At the DFT-HSE06 level, Lu2C3N6 [#155] shows a B0 of 92 GPa.
According to DFT-HSE06, the (11-20) La2CoRhO6 surface [#148] (8.4 Å thick film) has a magnetic moment per atom of 0.40 μB/atom.